DFT results

formula  space group  case  functional  remark  calculated band gap [eV]
Ti2Cu3Si  P63/mmc  -  HSE06  -  0.00
La3CoAl3Sn2  P-62m  -  HSE12s  -  0.00
(010) HfTiSi surface  Pnma  thickness t = 9.1 Å  r²SCAN  -  0.00
(100) Ta8Sn surface  I4/mmm  thickness t = 9.8 Å  HSE06  -  0.00
Ba2RuAlO6  Fm-3m  -  HSE06  not the ground state  1.88
(100) CaCo2B2N surface  I4/mmm  thickness t = 6.9 Å  HSE12s  -  0.00
Rh4Co  C2/m  -  r²SCAN  -  0.00
BaAu3Si  R3m  (11-20) surface, 13.5 Å film  HSE06  -  0.00
(100) Cs3TaO4 surface  I-42m  thickness t = 15.3 Å  PBEsol  -  2.72
(001) FeZn2 surface  I41/amd  thickness t = 16.3 Å  HSEsol  -  0.00
CrRh2  P63/mmc  -  r²SCAN  -  0.00
(10-10) ScRhAs surface  P-62m  thickness t = 17.0 Å  HSE03  -  0.00
Pt2Te2Se3S5  P1  -  optB88-vdW  -  0.22
NiTa2S6  C2/m  -  HSE06+D3(BJ)  doubtful  0.34
ScGe3  Cmcm  (001) surface, 9.5 Å film  HSE06  -  0.00
Sr2HfPbO6  P21/c  -  HISS  -  4.76
Pt2NiCu3  C2/m  -  HSE12s  -  0.00
Co2Si3  -  (0001) film, with a thickness of about 9 Å  PBEsol  -  0.00
Mg3IrGa3Ge2  P-62m  (10-10) surface, 17.7 Å film  MGGAC  -  0.00
Ir2Co4Ni  Imm2  -  PBEsol  doubtful: it relaxed to a cell whose proportions differ from the given one's by over 8%  0.00
K2Ba2Hg2BiSb  P-4m2  -  PBEsol  -  0.67
Hf3TiS4Se4  Cm  -  rVV10  -  0.19
CaMgPt2Al  -  (100) film, thickness ~10 Å, Zn replacing the outermost Al atoms  PBEsol  -  0.00
(110) PdAl4Si surface  I41/amd  thickness t = 6.3 Å  TM  -  0.00